DFT results

Q: What does r2SCAN+U give for CrVO3 (space group R-3)?
A: The electron density of states mass is 6.3 m_e, the effective density of conduction states at 300 K is 4e+20 per cm³, the distance to the next conduction band of its spin is 0.22 eV, the hole mass is 20 m_e, the hole density of states mass is 20 m_e and the effective density of valence states at 300 K is 2.2e+21 per cm³.

Q: What does r2SCAN give for InNbS2 (space group P-6m2)?
A: The mean Bader charge (In) is 0.52 e, the mean Bader charge (Nb) is 1.57 e and the mean Bader charge (S) is -1.05 e.

Q: What does r2SCAN give for Na2B2Se7 (space group C2/c)?
A: The shear modulus is 10.0 GPa, the Young's modulus is 25.9 GPa, the Poisson ratio is 0.30, the density is 3.90 g/cm³, the hydrostatic bulk modulus is 20.0 GPa and the universal anisotropy index is 1.9.

Task: estimate the r2SCAN result for La4YMg5 (space group P4/mmm).
Answer: bulk modulus 35 GPa

Task: estimate the r2SCAN result for Sr5Ga2 (space group Ibam).
Answer: permittivity at 633 nm (ε1) -6.0 and permittivity at 633 nm (ε2) 17

Task: estimate the r2SCAN result for Ca2ZnAl3 (space group Cm).
Answer: bulk modulus 54 GPa

Q: What does HSE06 give for EuPdF6 (space group R-3)?
A: The calculated band gap is 2.3 eV.

Q: What does r2SCAN give for Ca2HfTiN4 (space group P2/m)?
A: The mean Bader charge (Ca) is 1.42 e, the mean Bader charge (Hf) is 2.36 e, the mean Bader charge (Ti) is 2.06 e and the mean Bader charge (N) is -1.81 e.

Task: estimate the r2SCAN result for Sc13Ga2 (space group P-1).
Answer: nearest neighbours (Sc–Ga) 2.78 Å and nearest neighbours (Sc–Sc) 3.01 Å

Q: What does r2SCAN+rVV10 give for TaTe5 (space group Cmcm)?
A: The permittivity at 633 nm (ε1) is 3.5 and the permittivity at 633 nm (ε2) is 10.

Task: estimate the r2SCAN result for La2PtAuAl6 (space group P4mm).
Answer: colour CIELAB (L*) 79, colour CIELAB (a*) 2, colour CIELAB (b*) 3 and colour CIELAB (C*) 4

Q: What does r2SCAN+rVV10 give for RbAcAu2Sb2 (space group P-3m1)?
A: The states at the Fermi level is 0.15 per eV per atom.